When Ti<sub>2</sub>Ba<sub>3</sub>GeO<sub>9</sub> [Cm] is calculated with r²SCAN (remark: without LO-TO splitting), the top optical phonon is 733 cm-1.
When TlLiO<sub>2</sub> [I4<sub>1</sub>/amd] is calculated with r²SCAN (remark: without LO-TO splitting), the top optical phonon is 454 cm-1.
We ran r²SCAN+rVV10 on CuLiO<sub>2</sub> [P2<sub>1</sub>/c] (remark: without LO-TO splitting) and found that its top optical phonon is 642 cm-1.
When trigonal ZrLi<sub>2</sub>F<sub>6</sub> is calculated with r²SCAN (remark: without LO-TO splitting), the top optical phonon is 579 cm-1.